beta-silicon nitride in P63/m, Se on the N site (Se_N), 3-coordinate N site, mean N–Si bond length 1.74 Å, spin-only moments 1 μB (charge -2) and 0 μB (charge -3) by hybrid DFT (HSE06) (remark: it has rearranged away from the named sites; one charge is never the lowest (negative U); such barriers missed their lab check, and real ones can be far lower) → Marcus activation energy for electron capture by the defect in charge state -2 0.00 eV, Marcus activation energy for hole capture by the defect in charge state -3 2.14 eV
wurtzite gallium nitride, Ga antisite on the N site (Ga_N), net spin moment: 1 μB for charge +3, 2 μB for charge +2, metastable defect configuration for charge +2 by DD-r2SCAN (remark: one charge is never the lowest (negative U); one vibration describes it poorly; other motions may carry the capture; such barriers missed their lab check, and real ones can be far lower) → Marcus activation energy for hole capture by the defect in charge state +2 0.00 eV
α-quartz SiO2 in P3221, Sb on Si's site, net spin 0 μB at charge +1 and 1 μB at charge 0 by hybrid DFT (HSE06) (remark: other motions may carry the capture; one vibration describes it poorly; such barriers missed their lab check, and real ones can be far lower) → Marcus activation energy for electron capture by the defect in charge state +1 0.71 eV
monoclinic HfO2 in P21/c, N on O's site, on the O site with 3 Hf neighbours at a mean 2.08 Å, net spin 1 μB at charge +4 and 0 μB at charge +3, in a metastable form at charge +4 by DD-r2SCAN (remark: it has rearranged away from the named sites; one charge is never the lowest (negative U); the host also self-traps holes; such barriers missed their lab check, and real ones can be far lower) → Marcus activation energy for hole capture by the defect in charge state +3 0.01 eV
w-aluminum nitride, Ca on the Al site (Ca_Al), total magnetic moment 1 μB for q = 0 and 0 μB for q = -1 by hybrid DFT (HSE06) (remark: the carrier changes its orbital on the way; such barriers missed their lab check, and real ones can be far lower) → Marcus activation energy for hole capture by the defect in charge state -1 0.03 eV
diamond-cubic germanium, substitutional Hg dopant (Hg_Ge), total magnetic moment 2 μB for q = 0 and 1 μB for q = -1 by HISS (remark: the spin is unsure; a real capture probably passes through an excited state; the carrier changes its orbital on the way; such barriers missed their lab check, and real ones can be far lower) → Marcus activation energy for electron capture by the defect in charge state 0 2.25 eV, Marcus activation energy for hole capture by the defect in charge state -1 0.05 eV
α-aluminum oxide in R-3c, H interstitial defect (H_i), total magnetic moment 0 μB for q = +1 and 1 μB for q = 0 by DFT (r2SCAN) (remark: one charge is never the lowest (negative U); other motions may carry the capture; one vibration describes it poorly; from an extrapolated curve; such barriers missed their lab check, and real ones can be far lower) → Marcus activation energy for hole capture by the defect in charge state 0 0.06 eV
zinc-blende Si0.5Ge0.5 in F-43m, complex formed by Ga on the Si site and a Si vacancy (Ga_Si–V_Si), chemically ordered alloy, total spin moment of 0 μ_B in the +1 charge state and 1 μ_B in the 0 charge state by DFT (r2SCAN) (remark: the same atoms are lower as another defect; one charge would lose its carrier to a band; such barriers missed their lab check, and real ones can be far lower) → Marcus activation energy for electron capture by the defect in charge state +1 2.35 eV, classical thermal barrier for hole capture from the 1D configuration-coordinate model, starting charge state 0 0.07 eV, Marcus activation energy for hole capture by the defect in charge state 0 0.07 eV
diamond cubic silicon in Fd-3m, S-vacancy complex (S_Si–V_Si), total magnetic moment 0 μB for q = 0 and 1 μB for q = -1 by DD-r2SCAN (remark: the spin is unsure; a lower electronic state was found; other motions may carry the capture; the carrier changes its orbital on the way; such barriers missed their lab check, and real ones can be far lower) → Marcus activation energy for hole capture by the defect in charge state -1 0.80 eV
monoclinic zirconium dioxide, Te on the O site (Te_O), 3-coordinate O site, mean O–Zr bond length 2.09 Å, spin-only moments 0 μB (charge +8) and 1 μB (charge +7) by DD-r2SCAN (remark: it has rearranged away from the named sites; one charge is never the lowest (negative U); an unsure charge correction; one vibration describes it poorly; other motions may carry the capture; such barriers missed their lab check, and real ones can be far lower) → Marcus activation energy for electron capture by the defect in charge state +8 0.25 eV
4H-silicon carbide, S on the C site (S_C), at a hexagonal (h) C lattice site, total spin moment 1 μB in the +1 charge state and 0 μB in the 0 charge state by HISS (remark: such barriers missed their lab check, and real ones can be far lower) → Marcus activation energy for electron capture by the defect in charge state +1 0.00 eV
HfSiO4 in I41/amd, vacancy of Hf, net spin 1 μB at charge +1 and 0 μB at charge 0 by hybrid DFT (HSE06) (remark: the carrier changes its orbital on the way; such barriers missed their lab check, and real ones can be far lower) → Marcus activation energy for hole capture by the defect in charge state 0 0.02 eV
β-Ga2O3 in C2/m, As on O's site, on the O site with 3 Ga neighbours at a mean 1.87 Å, net spin 0 μB at charge +1 and 1 μB at charge 0, in a metastable form at charge 0 by DFT (r2SCAN) (remark: one charge is never the lowest (negative U); the host also self-traps holes; from an extrapolated curve; such barriers missed their lab check, and real ones can be far lower) → Marcus activation energy for hole capture by the defect in charge state 0 0.23 eV
bixbyite indium(III) oxide, Ni on the In site (Ni_In), 6-coordinate In site, mean In–O bond length 2.18 Å, spin-only moments 0 μB (charge +1) and 1 μB (charge 0) by hybrid DFT (HSE06) (remark: a lower electronic state was found; such barriers missed their lab check, and real ones can be far lower) → Marcus activation energy for electron capture by the defect in charge state +1 0.06 eV
ordered Hf0.5Zr0.5O2 in Pc, Co on the Hf site (Co_Hf), total magnetic moment 4 μB for q = -1 and 3 μB for q = -2 by DD-r2SCAN (remark: a real capture probably passes through an excited state; such barriers missed their lab check, and real ones can be far lower) → Marcus activation energy for electron capture by the defect in charge state -1 1.89 eV